First-principles data

K at the Ca position in Ruddlesden-Popper Ca₃Ti₂O₇ was studied in the study of a defect (r2SCAN, against HSE06's band edges), where its E_form (mid-gap Fermi level, growth conditions favoring the defect) equals 0.96 eV.
TiAl5 [Cmmm] was studied in DFT (r2SCAN), where its net magnetization equals 0.0 μ_B/atom.
The (0001) face of rhombohedral SrCu₂Ga [R3̄m] was studied in DFT (r2SCAN), where its electron work function equals 2.5 eV.
Within DFT (r2SCAN), orthorhombic CdSiAsP [I2₁2₁2₁] is found to have a clamped-ion permittivity ε_∞ computed with the r2SCAN functional of 10.37.
Within DFT (r2SCAN), orthorhombic CuAlSeS [I2₁2₁2₁] is found to have a clamped-ion permittivity ε_∞ computed with the r2SCAN functional of 6.46.
orthorhombic AlTi₂O₅ [Cmcm] was studied in r2SCANh, where its E_form equals -3.3 eV/atom.
Within DFT (r2SCAN), the (0001) face of rhombohedral Fe₈Ga [R3̄] is found to have an E_surf of 2.5 J/m^2.
trigonal Ca₄Bi₂O₉ [P3̄c1] was studied in r2SCAN+rVV10, where its net magnetization equals 0.0 μ_B/atom.